Simulation summary

6-cation-layer unsupported (101) slab of anatase TiO2 (space group I41/amd), 2×1 cell, bare, 1 Sr on Ti sites and 1 O vacancy per 39 Å² cell, dopants in the outermost cation layer by LDA on r2SCAN+rVV10 geometries (remark: the same calculation in r2SCAN+rVV10 missed its lab check; includes a lasting rearrangement of the host) => Sr dopant segregation energy from the center of the film (negative favors segregation) -1.312 eV per Sr
a free-standing (001) film of 6 cation layers cut from monoclinic (P21/c) ZrO2, 2×1 cell, bare, doped with 1 Sr for Zr and 1 O vacancy per 54 Å² cell, dopants in the second cation layer by PBEsol on r2SCAN+rVV10 geometries (remark: the same calculation in r2SCAN+rVV10 missed its lab check; the doped film is only metastable with the dopants in the middle) => Sr dopant segregation energy from the center of the film (negative favors segregation) -0.626 eV per Sr